Computed values

* galena (PbS): r2SCAN meta-GGA theoretical density 7.45 g/cc, signed distance to the hull of all other phases (positive above) -366 meV per atom, cohesive energy 3.54 eV/atom [observed: density 7.6 g/cm³ (galena), cohesive energy 574.2 kJ/mol (298 K)]
* Th$_2$Ni$_3$P$_4$ (P$\bar{4}$m2): r2SCAN meta-GGA theoretical density 8.68 g/cc, signed distance to the hull of all other phases (positive above) 49 meV per atom, cohesive energy 5.47 eV/atom, Fermi-level density of states 0.28 per eV per atom
* Zr$_3$Cr$_2$Ga$_6$ (Pmmn): DFT (PBEsol) theoretical density 7.49 g/cc, signed distance to the hull of all other phases (positive above) 59 meV per atom, Fermi-level density of states 0.38 per eV per atom
* SnVO$_4$ (Cmmm): r2SCAN meta-GGA theoretical density 5.92 g/cc, signed distance to the hull of all other phases (positive above) 35 meV per atom, cohesive energy 5.40 eV/atom
* SrPdGe$_3$ (I4mm): r2SCAN+rVV10 theoretical density 6.71 g/cc, signed distance to the hull of all other phases (positive above) -23 meV per atom, cohesive energy 4.30 eV/atom, Fermi-level density of states 0.33 per eV per atom
* CaMoF$_6$ (R$\bar{3}$): r2SCAN+U theoretical density 3.18 g/cc, signed distance to the hull of all other phases (positive above) -29 meV per atom
* KBi$_2$CuS$_4$ (Cmc2$_1$): r2SCAN meta-GGA theoretical density 5.41 g/cc, signed distance to the hull of all other phases (positive above) 1 meV per atom, cohesive energy 3.29 eV/atom
* HfNiSi (Pnma): r2SCAN meta-GGA theoretical density 10.18 g/cc, signed distance to the hull of all other phases (positive above) -44 meV per atom, cohesive energy 6.14 eV/atom, Fermi-level density of states 0.12 per eV per atom